compound  space group  system  functional  result  observed
monoclinic SnNb$_5$Se$_8$  C2/m  -  DFT-r2SCAN  mean Bader basin volume V$_{Bader}$ of Sn 26.0 Å3; mean Bader basin volume V$_{Bader}$ of Nb 14.4 Å3; mean Bader basin volume V$_{Bader}$ of Se 24.5 Å3  -
Ni2HfGe  Cmcm  -  DFT-r2SCAN  orbital-resolved DOS at E$_F$ for Ni 3d (eV⁻¹ per Ni atom) 0.57; orbital-resolved DOS at E$_F$ for Hf 5d (eV⁻¹ per Hf atom) 0.58; orbital-resolved DOS at E$_F$ for Ge 4s (eV⁻¹ per Ge atom) 0.015; orbital-resolved DOS at E$_F$ for Ge 4p (eV⁻¹ per Ge atom) 0.41  -
hexagonal Mg$_3$NiPd$_2$Ga$_3$  P$\bar{6}$2m  -  DFT-r2SCAN  E$_{form}$ -0.49 eV atom⁻¹  -
NaTl2BiF6  P21/c  -  DFT-r2SCAN  zz component of the Na electric-field-gradient tensor in its principal axis system 0.189 ×10²¹ V/m²; asymmetry parameter of the electric field gradient at Na 0.40; magnitude of e²qQ/h at the Na site 0.476 MHz; highest-frequency Na NQR line 0.244 MHz; zz component of the Tl electric-field-gradient tensor in its principal axis system -3.14 ×10²¹ V/m²; asymmetry parameter of the electric field gradient at Tl 0.35  -
cubic Y$_{12}$Zn$_6$Sn  Im$\bar{3}$  -  DFT-r2SCAN  zz component of the Sn electric-field-gradient tensor in its principal axis system 0.00 ×10²¹ V/m²  -
MgFeGe2  Cmcm  -  DFT-r2SCAN  DOS(E$_F$) 0.31 per eV per atom  -
trigonal Sr(BF$_4$)$_2$  P$\bar{3}$m1  -  DFT-HSE06  calculated band gap 10.21 eV  -
triclinic Cm(H$_2$PO$_2$)$_3$·H$_2$O  P$\bar{1}$  -  r²SCAN+rVV10  onset of opposite-spin states below the top of the valence band 0.73 eV; opposite-spin CBM relative to the overall CBM 0.34 eV  -
orthorhombic CaAgAu$_2$  Pmmn  -  DFT-r2SCAN  average Ca Bader charge 1.42 e; average Ag Bader charge -0.02 e; average Au Bader charge -0.70 e  -
trigonal YO  P$\bar{3}$m1  -  r²SCAN+rVV10  zz component of the Y electric-field-gradient tensor in its principal axis system 3.44 ×10²¹ V/m²; asymmetry parameter of the electric field gradient at Y 0.00; zz component of the O electric-field-gradient tensor in its principal axis system -0.64 ×10²¹ V/m²; asymmetry parameter of the electric field gradient at O 0.00; magnitude of e²qQ/h at the O site 0.396 MHz; highest-frequency O NQR line 0.119 MHz  -
tetragonal La$_5$GaSe$_4$  I4/m  -  r²SCAN+rVV10  cell volume per atom 28.8 Å³/atom  -
trigonal RbKZrBr$_6$  P$\bar{3}$1c  -  r²SCAN+SOC  spin splitting of the valence band 0.00 meV; linear spin-splitting coefficient for holes 0.00 eV Å; conduction band spin-splitting energy 0.00 meV; spin-splitting strength α in the conduction band 0.00 eV Å  -
monoclinic Na$_2$HfGeSe$_4$  P2/m  -  DFT-r2SCAN  shortest Hf–Se distance 2.66 angstrom; shortest Ge–Se distance 2.78 angstrom; shortest Na–Se distance 2.94 angstrom  -
triclinic Cs$_2$KCmF$_6$  P$\bar{1}$  -  DFT-r2SCAN  average Cs Bader charge 0.92 e; average K Bader charge 0.89 e; Bader partial charge averaged over Cm sites 2.26 e; average F Bader charge -0.83 e  -
monoclinic CsCOF$_3$  P2$_1$/c  -  DFT-r2SCAN  bulk modulus B 15 GPa  -
monoclinic NiGeP$_3$  Cc  -  DFT-r2SCAN  reflectivity at 450 nm 42 %; reflectivity at 550 nm 46 %; reflectivity at 633 nm 45 %; reflectivity at 650 nm 44 %  -
rhombohedral Zr$_5$Sn$_2$C$_3$  R$\bar{3}$m  -  DFT-r2SCAN  shear modulus 101 GPa; modulus of elasticity in tension 248 GPa; Poisson coefficient 0.22; crystal density 7.09 g/cm³; bulk modulus under hydrostatic loading 149 GPa; universal anisotropy index A^U 0.00  -
rhombohedral Rb$_3$LaCl$_6$  R$\bar{3}$  -  DFT-HSE06  calculated direct band gap 6.61 eV; calculated band-gap energy (incl. SOC) 6.48 eV  -
TlCuMnS3  P2_1/m  -  DFT-r2SCAN  average Tl Bader charge 0.66 e; average Cu Bader charge 0.52 e; average Mn Bader charge 1.34 e; average S Bader charge -0.84 e  -
MgPt7  Fm-3m  -  DFT-r2SCAN  imaginary dielectric function ε$_2$ (interband only) at 3 eV 9.0; imaginary dielectric function ε$_2$ (interband only) at 5 eV 4.6  -
monoclinic Pt$_2$SeS$_3$  C2/m  -  r²SCAN+rVV10  stiffness matrix element C$_{11}$ 57.2 GPa; stiffness matrix element C$_{12}$ 35.2 GPa; stiffness matrix element C$_{13}$ 49.0 GPa; stiffness matrix element C$_{22}$ 168 GPa; stiffness matrix element C$_{23}$ 34.9 GPa; stiffness matrix element C$_{33}$ 73.9 GPa  -
orthorhombic CuP$_2$  Pna2$_1$  -  DFT-r2SCAN  E$_{form}$ -0.08 eV atom⁻¹  CuP2 (P21/c): formation enthalpy = -121 kJ/mol, or -0.418 eV/atom (298 K)
LaRhPdSn2  P4/nmm  119Sn Mössbauer spectrum  DFT-r2SCAN  mean IS (vs. CaSnO$_3$ or SnO$_2$) 1.72 mm/s  -
trigonal Sr$_6$IrAg  P$\bar{3}$1c  -  DFT-r2SCAN  total spin mag. moment incl. SO coupling 0.24 μB per formula unit  -